{"formula": "Nb2Se", "sg": "P4/nmm", "case": "freestanding sheet, 3 ML", "xc": "r2SCAN+D3(BJ)", "mean nearest-neighbor separation [angstrom]": 2.713, "thickness between the outermost atoms [angstrom]": 26.93, "average interlayer distance d [angstrom]": 9.873}
{"formula": "Ag3KTe2(110) surface", "sg": "C2/m", "case": "4.3 Å thick", "xc": "r²SCAN", "mean nearest-neighbor separation [angstrom]": 2.762, "vertical distance between the film's topmost and bottommost nuclei [angstrom]": 3.683, "separation of the closest pair of atoms [angstrom]": 2.647}
{"formula": "MoAs2(010) surface", "sg": "C2/m", "case": "6.6 Å thick", "xc": "r²SCAN", "mean nearest-neighbor separation [angstrom]": 2.546, "vertical distance between the film's topmost and bottommost nuclei [angstrom]": 5.229, "separation of the closest pair of atoms [angstrom]": 2.487}
{"formula": "Cu2SnS3", "case": "(010) film, about 11 Å thick (on the ordered crystal's own axes), with Te for the outermost S", "xc": "PBEsol", "mean nearest-neighbor separation [angstrom]": 2.293, "thickness between the outermost atoms [angstrom]": 10.89, "substituent–host NN distance in the slab [angstrom]": 2.496}
{"formula": "NiNb2(100) surface", "sg": "I4/mcm", "case": "12.3 Å thick", "xc": "r²SCAN", "mean nearest-neighbor separation [angstrom]": 2.540, "vertical distance between the film's topmost and bottommost nuclei [angstrom]": 10.73, "separation of the closest pair of atoms [angstrom]": 2.427}
{"formula": "SmRhO3", "sg": "Pnma", "case": "(100) surface, 5.7 Å film", "xc": "PBEsol", "mean nearest-neighbor separation [angstrom]": 2.029, "vertical distance between the film's topmost and bottommost nuclei [angstrom]": 4.906, "separation of the closest pair of atoms [angstrom]": 1.932}
{"formula": "Sn4Co(110) surface", "sg": "I41/acd", "case": "6.5 Å thick", "xc": "PBEsol", "mean nearest-neighbor separation [angstrom]": 2.606, "vertical distance between the film's topmost and bottommost nuclei [angstrom]": 5.261, "separation of the closest pair of atoms [angstrom]": 2.506}
{"formula": "CuFeO", "sg": "P4/nmm", "case": "freestanding sheet, 2 ML", "xc": "rVV10", "remark": "not the ground state", "mean nearest-neighbor separation [angstrom]": 2.141, "thickness between the outermost atoms [angstrom]": 14.82, "average interlayer distance d [angstrom]": 8.488}
{"formula": "MgZn2SSe2", "sg": "Imm2", "case": "(010) surface, 10.0 Å film", "xc": "HSE06", "mean nearest-neighbor separation [angstrom]": 2.404, "vertical distance between the film's topmost and bottommost nuclei [angstrom]": 8.426, "separation of the closest pair of atoms [angstrom]": 2.295}
{"formula": "Mo3W2Ta4(10-10) surface", "sg": "P-3m1", "case": "3.9 Å thick", "xc": "r²SCAN", "mean nearest-neighbor separation [angstrom]": 2.512, "vertical distance between the film's topmost and bottommost nuclei [angstrom]": 2.376, "separation of the closest pair of atoms [angstrom]": 2.278}
{"formula": "ScSiTe3", "sg": "P-31m", "case": "freestanding sheet, 2 ML", "xc": "HSE06+D3", "mean nearest-neighbor separation [angstrom]": 2.551, "thickness between the outermost atoms [angstrom]": 11.04, "average interlayer distance d [angstrom]": 7.319}
{"formula": "Sn2Ni2Cu3Ag(11-20) surface", "sg": "R-3m", "case": "10.7 Å thick", "xc": "r²SCAN", "mean nearest-neighbor separation [angstrom]": 2.520, "vertical distance between the film's topmost and bottommost nuclei [angstrom]": 9.166, "separation of the closest pair of atoms [angstrom]": 2.421}